DFT (r2SCAN) run on AuNb2Ti5 in #139, v_{Ti}⁰ defect (next to 8 Ti), 32-site supercell finished: near-Fermi-level density of states (DOS, window half-width ≈ 0.4 eV) = 1.338 states/eV per atom
hybrid DFT (HSE06) run on Nb3Ru, (010) film, about 9 Å thick ({110} on the underlying cubic axes) finished: electron work function = 4.47 eV
hybrid DFT (HSE06) run on InPd, (001) slab, approximately 10 Å thick, with Sn on the outermost In sites finished: electron work function = 4.30 eV
SG4 run on IrV5(100) surface in #65, 8.5-Å-thick slab (remark: doubtful: it includes the strain energy of another functional's geometry) finished: surface energy = 3.06 J/m2
DFT (r2SCAN) run on Cu4LaP3 in #123 finished: unit cell dimension a = 3.877 angstrom, unit-cell parameter c = 8.399 angstrom
hybrid DFT (HSE06) run on In4HfSn2O12 in P1 finished: median of the energy distribution of optical transitions = 10.21 eV
HSE12s run on Mo, (001) slab, approximately 8 Å thick, with W on the outermost Mo sites finished: near-Fermi-level density of states (DOS, window half-width ≈ 0.2 eV) = 0.648 states/eV per atom
DFT-PBEsol run on ordered GaP0.5Sb0.5, (010) slab, ~7 Å slab cut parallel to {11-20} of the hexagonal parent structure, with In occupying the outermost Ga sites finished: electron work function = 4.31 eV
MACE-MPA-0 (machine-learned potential) run on GaIn8Pt3 in #221 finished: speed of sound (longitudinal, polycrystalline) = 3.294 km/s, polycrystalline transverse sound velocity = 1.668 km/s, θD from the mean sound velocity = 195.4 K
DFT (r2SCAN) run on P, two-dimensional crystal finished: ionisation energy = 5.21 eV
hybrid DFT (HSE06) run on tetragonal spinel O4V2Zn, Mg_{V} defect, 1-in-8 replacement (remark: doubtful: it includes the strain energy of another functional's geometry) finished: substitutional energy = 1.25 eV
PET-OMat-S (machine-learned potential) run on HfMo3Se2Te6 in P3m1, Br substituting for Te (site 6 of 6), 1 in 24 (remark: doubtful: it includes the strain energy of another functional's geometry) finished: substitutional energy = -1.25 eV
vdW-DF3-opt2 run on IrCu2Al4 in Cmmm finished: near-Fermi-level density of states (DOS, window half-width ≈ 0.4 eV) = 0.227 states/eV per atom
r2SCAN+D3(BJ) run on GeSSe3Zr in #36 finished: unit cell dimension a = 3.697 angstrom, length of lattice vector b = 14.87 angstrom, unit-cell parameter c = 10.45 angstrom
DFT-PBEsol run on Ni2InGa2 in P-3m1 finished: formation energy from the elements = -0.30 eV per atom
HSEsol run on SrPd2Ga in P63/mmc, (10-10) surface, 3.8 Å film finished: calculated Eg = 0.00 eV
r2SCAN+SOC run on AgAuSn(110) surface in #216, 9.0-Å-thick slab (remark: doubtful) finished: near-Fermi-level density of states (DOS, window half-width ≈ 0.2 eV) = 0.284 states/eV per atom
DFT (LDA) run on IrInO4 in P21/c finished: near-Fermi-level density of states (DOS, window half-width ≈ 0.4 eV) = 0.529 states/eV per atom
DFT-PBEsol run on Si6TiV2(001) surface in #21, 6.4-Å-thick slab finished: surface energy = 2.42 J/m2
DFT (r2SCAN) run on Th3P4-type Sb4Th3, H_{i}⁰ defect, supercell size: 28 atoms, chemical potential limit: Sb-rich (remark: doubtful) finished: defect formation energy = 0.66 eV
DD-RSH-CAM run on 2H-SiC in P63mc, Sn substituting for Si, 1 in 24 finished: calculated largest energy gap near the Fermi level = 3.447 eV, calculated HOMO-LUMO energy gap ΔEHL = 3.447 eV [experiment: undoped SiC (2H, P63mc): band gap 3.3 eV (indirect)]
BEEF-vdW run on HfInPd2 in #123, In_{Pd}⁰ defect, 32 atoms per supercell, pure elements as reference (remark: doubtful: it includes the strain energy of another functional's geometry) finished: defect formation energy = 1.93 eV
DFT (r2SCAN) run on Zn5SSe4 in I-4 finished: elastic stiffness c44 = 44.03 GPa, Poisson's ratio (Voigt–Reuss–Hill average) = 0.298, speed of sound (longitudinal, polycrystalline) = 4.656 km/s, polycrystalline transverse sound velocity = 2.497 km/s, θD from the mean sound velocity = 296.7 K
DFT-PBEsol run on CPuRu3 in #221, Hf_{Pu} defect, x_Hf = 25% finished: ⟨dNN⟩ (dopant site, 12-fold coordination) = 2.860 angstrom